amorphous Si3N4 with 4.3 NH2 and 4.3 NH per 100 Å² of surface, reaction [C2F3O2]* + Ru(tmm)(CO)3 → [C2F3O2]Ru(tmm)(CO)2* + CO (Ru(tmm)(CO)3 = tricarbonyl(trimethylenemethane)ruthenium) at a full inhibitor layer of CF3COOH (bound by CF3COOH + NH2* → C2O2F3* + NH3; 3.4 per nm²), less one molecule per cell,, 1.16 nm² cell; ωB97M-V//r2SCAN+rVV10 (remark: not checked against measurements; an unconfirmed saddle; its edge-sharing tetrahedra may be unusually reactive; one patch of a glass that a learned potential made; the slab has a lower form); transition-state energy relative to the separated reactants 0.95 eV; activation barrier from the adsorbed state 1.73 eV
amorphous SiO2 surface with 1.4 free OH/nm², etch step (*O)3Si(OH) + HF(g) + HF(g) → (*O)2SiF(OH) + *OH + HF(g) (HF breaking the Si-O back bond, with a second HF as the proton's relay), at the Si that starts bonded to O at 1.62, O at 1.63, O at 1.65 and O at 1.66 Å, whose 1.66 Å bond breaks, 1.45 nm² cell; rev-vdW-DF2//r2SCAN+rVV10 (remark: r2SCAN+rVV10 missed its lab check on barriers; a higher saddle may lie on the way; one patch of a glass that a learned potential made; one site of one small amorphous model; the surface is metastable, as it has a lower form); transition-state energy relative to the separated reactants -0.32 eV; ΔE‡_rev (adsorbed products → TS) 1.89 eV